Computed values

At the G0W0+BSE level, cubic spinel Zn2GeO4 [Fd-3m] shows a n_BSE(589 nm) of 1.953. Experiment gives Zn2GeO4 (hexagonal, R-3) a refractive index of 1.769 (at 589 nm, in the basal plane).
According to r²SCAN+SOC, Pb2HgS2I2 [C2/m] has an effective mass of electrons of 0.53 m₀.
At the r²SCAN+SOC level, a two-dimensional (2D) nanosheet of ZrTiSe2Te2 [P2/m, monoclinic] (2-layer slab) shows a DOS within ~0.2 eV of E_F of 0.229 states/eV per atom.
At the r²SCAN level, a (110) slab of In2SnSe (indium tin selenide) [I-42d, tetragonal] (slab thickness = 6.7 Å) shows a calculated minimum direct energy gap of 0.369 eV.
At the r²SCAN level, substitutional Re on the Al site (Re(Al)) in 2H delafossite silver aluminate (substituted fraction x = 1/8) (remark: doubtful) shows a ΔE_sub of 6.74 eV.
According to HSE12s, the (100) surface of CaNiSi3 [I4mm] (6.1 Å film) has a vacuum work function of 4.11 eV.
According to MS1, a neutral O vacancy in Rb5AuO2Po [P4/mmm] (36-atom cell, from the pure elements) (remark: doubtful: it includes the strain energy of another functional's geometry) has a ΔE_f of 3.60 eV.
At the r²SCAN+D3(BJ) level, K2NiF4-type dicalcium silicate(100) (slab thickness = 3.6 Å) shows a CBM depth below vacuum of 1.10 eV.
According to HISS+SOC, a (010)-cut slab of CaInBr3 (calcium indium bromide) (approximately 14 Å thick, with Ag on the outermost In sites) has a calculated bandgap of 3.89 eV.
According to PET-MAD-S 1.6 (machine-learned potential), Au substituting for Rh (14-fold site) in Rh3Ga4 [R-3m] (1 in 12) has a ΔE_sub of 1.37 eV.
According to PET-OMAD-S (machine-learned potential), AgSi2Bi2As [Cc, monoclinic] has a Voigt–Reuss–Hill shear modulus of 13.71 GPa, an E_Hill of 37.36 GPa, a frequency of the highest optical mode at Γ in the computed cell of 331.0 cm^-1, a ΔH_mix relative to AgSi2As3 (Cc) and AgSi2Bi3 (Cc) of 31.59 meV per atom, a ν_VRH of 0.363 and an isotropic aggregate V_P of 3.095 km s⁻¹.
According to EAM (force field), intermetallic CoNi2Al2 [R-3m, rhombohedral] has a lowest optical-branch frequency at the BZ center (negative for an imaginary mode) of 103.6 cm^-1.